Computed values

crystal  case  method  remark  ¹⁷O quadrupole coupling constant (C_Q) [MHz]  electric field gradient asymmetry parameter
amorphous phase of In-Ga-Zn-O with 2:1:2 cation stoichiometry  O atom (neighbours In at 2.05 Å (which has 6 O), In at 2.14 Å (5 O), In at 2.17 Å (4 O); 2.58 Å from the defect) at an O vacancy holding two H (charge 0; as two H on metals; the missing O was bonded to 2 In and 2 Zn; nearest metals In at 2.2 Å, In at 2.2 Å, Zn at 2.6 Å, Zn at 3.1 Å and In at 3.7 Å)  HSE06 on r2SCAN geometries  such values missed their lab check; a learned potential made the glass; the sign means little, as η is near 1  3.95  0.86